First-principles data

Q: What does DFT-HSE06 give for Ag substituting for Cd (site 4 of 6) in Cd6STe5 (P3m1) (1 in 18) (remark: doubtful: it includes the strain energy of another functional's geometry)?
A: The substitution energy E_sub is 1.5 eV.

Task: estimate the DFT-r2SCAN result for a (010)-oriented surface of double perovskite LiLa₂ReO₆ (5.7 Å thick film) (remark: doubtful).
Answer: largest atomic spin magnetic moment 0.000 Bohr magnetons